Computed values

With GGA-PBEsol, we obtain for a Te_As center in Cu3AsS4 (I-42m) (sublattice concentration 1/5) a N(E) within ~0.4 eV of E_F of 0.341 states/eV per atom.
With GGA-PBEsol, we obtain for the (101) surface of Rh2NiAl3 (P4/mmm) (11.2 Å film) a N(E) within ~0.2 eV of E_F of 0.557 states/eV per atom.